Ca5Sc3 (Cmmm, no. 65); DFT-PBEsol; volume: 32 Å³/atom
(110) Ta3Ag2 surface (I4/mmm, no. 139), 7.1 Å film; DFT-HSE06; calculated band gap: 0.0 eV
RhPt2Ni2Al5, thin (110)-oriented layer, about 8 Å thick (on the ordered crystal's own axes), with Ag for the outermost Pt; DFT-PBEsol; mean distance to the nearest neighbour: 2.508 Å; height between the outermost atoms: 6.727 Å; distance from a replaced site to the nearest atom of the rest of the film: 2.677 Å
KMgH9C2O10 (P-1), neutral H vacancy (site 1 of 5), 46-atom cell; DFT-r2SCAN; mean outward shift of the defect site's first shell of neighbours: -0.016 Å; largest shift of a host atom: 0.097 Å
AuAg2Sn (P4/mmm, no. 123), magnesium substitutional on silver, 1 in 16; SevenNet-0 (machine-learned potential); substitution energy: -0.8 eV
LaCuIn (P31m, no. 157), tin substitutional on indium, 1 in 9; DFT-PBEsol; substitution energy: -0.4 eV
BeCd3Se4 (P-43m, no. 215), thallium substitutional on cadmium, 1 in 12; DFT-r2SCAN; net spin moment of the cell: 0.926 μB; largest spin moment on one atom: 0.176 μB
Co13Ga3 (Amm2), Al substituting for Ga (next to 11 Co and 1 Ga), 1 in 6; DFT-PBEsol; density of states within about 0.4 eV of the Fermi level: 1.165 states/eV per atom; spin polarisation near the Fermi level: -53.24 %; net spin moment of the cell: 34.58 μB; largest spin moment on one atom: 1.679 μB
Ca2CuO3 (Immm, no. 71), platinum substitutional on copper, 20% Pt; optB86b-vdW (remark: doubtful: the average over energy may be far from the value at the Fermi level itself, and can even change the other way); density of states within about 0.4 eV of the Fermi level: 0.124 states/eV per atom
CaV3O8 (C2/m, no. 12); DFT-PBEsol; bulk modulus: 70 GPa
CoTl2GeO6 (R3, no. 146), lead substitutional on germanium, 1 in 4; DFT-PBEsol; substitution energy: 2.5 eV
(11-20) Sc4Pt2CuZn surface (R-3m, no. 166), 9.2 Å film; DFT-r2SCAN; density of states within about 0.2 eV of the Fermi level: 0.796 states/eV per atom